Simulation summary

## scheelite-type cesium pertechnetate
r2SCAN results
theoretical min. direct gap: 4.06 eV